| Formula | Symmetry | Functional | Result |
|---|---|---|---|
| GaCo₂S₃Cl | Cm | r²SCAN | formation energy -0.7 eV/atom |
| YKrCl₃ | Pm-3m | r2SCAN+rVV10 | theoretical band gap 4.4 eV |